Calculated properties

Compound; Symmetry; Functional; Absorption threshold for vertical transitions at α = 1 μm⁻¹ [eV]; Computed absorption onset energy minus bandgap [eV]; Absorption threshold for vertical transitions at α = 10 μm⁻¹ [eV]; Direct absorption coefficient at 589 nm [per μm]; Photovoltaic efficiency limit of a 0.5 μm film from direct optical transitions [%]
lithium hexafluoroplumbate; P-31m; r2SCAN shifted to the HSE06 gap; 5.48; 0.10; 5.76; 0.00; 0.0
zinc sulfide; P3m1; r2SCAN shifted to the HSE06 gap; 3.43; 0.03; 4.63; 0.00; 1.5
K2AgCaBr5; Cmc2_1; r2SCAN+rVV10 shifted to the HSE06 gap; 4.18; 0.10; 5.96; 0.00; 0.0
Rb3AgMn2Br8; P-3m1; r2SCAN+U+rVV10 shifted to the HSE06 gap; 4.28; 0.60; 5.04; 0.00; 0.0
C14H14Sn; P-1; r2SCAN+rVV10 shifted to the HSE06 gap; 3.60; 0.13; 3.65; 0.00; 0.9
LiAgMgCl4; Imma; r2SCAN shifted to the HSE06 gap; 4.91; 0.10; 6.23; 0.00; 0.0
InAlF6; P-31c; r2SCAN shifted to the HSE06 gap; 7.87; 0.30; 8.23; 0.00; 0.0
C5H6AgClN4O6; P-1; r2SCAN+rVV10 shifted to the HSE06 gap; 4.11; 0.11; 4.92; 0.00; 0.0
Ra(BF4)Cl; Pmn2_1; r2SCAN shifted to the HSE06 gap; 7.19; 0.14; 8.46; 0.00; 0.0
Zn3SeS2; Cc; r2SCAN shifted to the HSE06 gap; 3.04; 0.05; 4.21; 0.00; 4.1
In(NO3)3·5H2O; C2/c; r2SCAN+rVV10 shifted to the HSE06 gap; 5.79; 0.05; 6.65; 0.00; 0.0
CsF4; P21/c; r2SCAN shifted to the HSE06 gap; 4.13; 0.01; 4.18; 0.00; 0.0
EuPdSbO6; P-31c; r2SCAN shifted to the HSE06 gap; 2.86; 0.02; 2.92; 0.00; 6.2
Bi3GaO6; P2_1/c; r2SCAN shifted to the HSE06 gap + spin-orbit coupling; 2.86; 0.12; 3.10; 0.00; 5.9
K4SnO4; P-1; r2SCAN shifted to the HSE06 gap; 4.17; 0.16; 4.64; 0.00; 0.0
C2HAg2ClN2S2; P2_1/c; r2SCAN+rVV10 shifted to the HSE06 gap; 3.24; 0.04; 3.42; 0.00; 2.5
C7H7NO5; P2_1/c; r2SCAN+rVV10 shifted to the HSE06 gap; 4.89; 0.11; 4.99; 0.00; 0.0
Na5AuO2(CO3); Pmm2; r2SCAN shifted to the HSE06 gap; 3.48; 0.34; 5.15; 0.00; 1.3
C14H14ClN3O2; P21; r2SCAN+rVV10 shifted to the HSE06 gap; 3.77; 0.00; 3.77; 0.00; 0.3
C10H16Ga2; P21/c; r2SCAN+rVV10 shifted to the HSE06 gap; 4.68; 0.24; 4.94; 0.00; 0.0
CeGdH2Cl4; P-6m2; r2SCAN+rVV10 shifted to the HSE06 gap; 4.26; 0.06; 4.30; 0.00; 0.0
C4H8Cd3N6O10S2; P21/c; r2SCAN+rVV10 shifted to the HSE06 gap; 6.61; 0.64; 6.83; 0.00; 0.0
Na2ZnCoF7; Imma; r2SCAN+U shifted to the HSE06 gap; 3.39; 0.02; 4.09; 0.00; 1.7
Li2PbHgF8; C2/m; r2SCAN shifted to the HSE06 gap; 4.26; 0.65; 4.54; 0.00; 0.0